Computed values

According to DFT-HSE06, a vacant O site with 2 N occupying 2 adjacent O sites, near the amorphous HfO2/amorphous In2O3 interface (depth in a-In2O3 = 1.3 Å, relative to interface 1) (remark: one site in one model; shallow levels aren't counted; the defect moves or rebonds away from this site; a more oxidized form may be more stable) has a stable charge with the Fermi level at the VBM of amorphous In2O3 of 6 e and a stable charge with the Fermi level at the CBM of amorphous In2O3 of 5 e.